Calculated properties

compound; symmetry; case; theory; remark; result
tin zinc sulfide (SnZnS₂); -; two-dimensional crystal; HSE06; -; "length of lattice vector a 3.804 Å; cell parameter along the b axis 10.39 Å; vertical distance between the top and bottom atoms 2.999 Å"
Nb-V-Pt compound Nb₂VPt; P4₂/mmc; Zr_V center, site fraction 1/8; PBEsol; doubtful; "length of lattice vector a 5.069 Å; cell length c 5.018 Å; ⟨d_NN⟩ (dopant site, 14-fold coordination) 2.995 Å; volume change per atom 1.600 %"
barium magnesium gold silicide (BaMgAuSi₂); F222; -; r²SCAN; -; "length of lattice vector a 6.358 Å; cell parameter along the b axis 6.361 Å; cell length c 10.85 Å; D_calc 6.277 g/cc; average distance from each atom to its closest neighbor 2.734 Å; average bond length from Si to its 5 closest atoms 2.647 Å"
tungsten molybdenum vanadium telluride (W₂MoVTe₈); Pmm2; -; r²SCAN+rVV10; -; "length of lattice vector a 3.549 Å; cell parameter along the b axis 14.09 Å; cell length c 6.181 Å"